Co3O8Zn2 (P-1, triclinic)
functional: r2SCAN+U
theoretical least direct gap: 1.09 eV

CrNiRb2S4 (Fddd, orthorhombic)
functional: r2SCAN+rVV10
mean electron mass: 5.10 electron masses

O6Se2Y (P21/c, monoclinic)
functional: r2SCAN shifted to the HSE06 gap
refractive index at long wavelengths: 2.26
electronic permittivity: 5.10
birefringence at long wavelengths: 0.484
birefringence at 589 nm: 1.493
onset of direct absorption at 1 per μm: 1.48 eV
theoretical onset above band gap: 0.07 eV

Au3Cu2Sr (P6/mmm, hexagonal)
functional: DFT-r2SCAN
elastic constant (C11): 124 GPa
elastic constant (C12): 79.6 GPa
elastic constant (C13): 82.2 GPa
elastic constant (C33): 174 GPa
elastic constant (C44): 40.4 GPa